DFT results

Crystal & Symmetry & Case & Theory & Result \\
\hline
Co2Al5 & P63/mmc & Re substituting for Co (12-fold site), 1 in 8 & r²SCAN & average DOS within approximately ±0.4 eV of the Fermi level 0.364 states/eV per atom \\
W2SeTe3 & - & neutral Te-on-Se antisite in a sheet, 36-atom cell & GGA-PBEsol & average DOS within approximately ±0.4 eV of the Fermi level 0.252 states/eV per atom \\
Ba3NbFe2O9 & P-3m1 & - & r2SCAN-L & average DOS within approximately ±0.4 eV of the Fermi level 0.236 states/eV per atom; spin polarization near the Fermi level -43.25 %; largest single-site spin moment (m$_{max}$) 3.153 μ_B \\
tetragonal SrRuP & P4/nmm, No. 129 & neutral Ru interstitial (Ru$_{i}$), 24-atom cell & r2SCAN+rVV10 & average DOS within approximately ±0.4 eV of the Fermi level 0.501 states/eV per atom \\
mitrofanovite Pt$_{3}$Te$_{4}$ & - & Ag-on-Pt substitution (Ag$_{Pt}$) (next to 3 Pt and 3 Te), 1 in 12 & GGA-PBEsol & average DOS within approximately ±0.4 eV of the Fermi level 0.342 states/eV per atom \\
tetragonal AgCu$_{2}$Al & P4mm, No. 99 & neutral vacant Cu site (Va$_{Cu}$) (8-fold site), 32-atom cell & LDA & average DOS within approximately ±0.4 eV of the Fermi level 0.279 states/eV per atom \\
orthorhombic HfNiP & Pnma, No. 62 & neutral Ni-on-P antisite defect (Ni$_{P}$), 24-atom cell & r2SCAN+rVV10 & average DOS within approximately ±0.4 eV of the Fermi level 0.492 states/eV per atom \\
tetragonal TiCrN & P4/nmm, No. 129 & neutral Ti-on-Cr antisite defect (Ti$_{Cr}$), 24-atom cell & HSE06 & average DOS within approximately ±0.4 eV of the Fermi level 0.402 states/eV per atom \\
D019 Ni$_{3}$Sn & - & Ag-on-Sn substitution (Ag$_{Sn}$), 1 in 6 & HSE06 & average DOS within approximately ±0.4 eV of the Fermi level 0.566 states/eV per atom \\
monoclinic Pd$_{7}$In$_{3}$ & C2/m, No. 12 & neutral vacant Pd site (Va$_{Pd}$) (site 1 of 4), 30-atom cell & r²SCAN & average DOS within approximately ±0.4 eV of the Fermi level 0.321 states/eV per atom \\
monoclinic Pd$_{5}$Au$_{2}$Sb & C2/m, No. 12 & neutral O interstitial defect (O$_{i}$), 32-atom cell & LDA & average DOS within approximately ±0.4 eV of the Fermi level 0.461 states/eV per atom \\
hexagonal SrCuGe & P$\bar{6}$m2, No. 187 & Li-on-Cu substitution (Li$_{Cu}$), 1 in 8 & GGA-PBEsol & average DOS within approximately ±0.4 eV of the Fermi level 0.591 states/eV per atom \\